First-principles data

Q: What does r²SCAN give for Ta₄TiVO₁₂ in Cm, No. 8?
A: The average distance from Ti to its 6 nearest neighbors is 2.070 Å and the average distance from V to its 6 nearest neighbors is 2.081 Å.

Task: estimate the r²SCAN result for Hf5TiMo2N8 in P2/m.
Answer: average distance from Ti to its 6 nearest neighbors 2.243 Å and average distance from Hf to its 6 nearest neighbors 2.214 Å

Q: What does r²SCAN give for Mg2HfTi3O10 in Cm?
A: The average distance from Ti to its 6 nearest neighbors is 1.987 Å and the average distance from Hf to its 6 nearest neighbors is 2.060 Å.

Task: estimate the r²SCAN result for Ta₃TiP₄ in C2, No. 5.
Answer: average distance from Ti to its 6 nearest neighbors 2.524 Å and average distance from Ta to its 6 nearest neighbors 2.531 Å